Computed values

PBE+D3 gives NaInCl4 (space group C2/m) a computed smallest direct gap of 3.037 eV.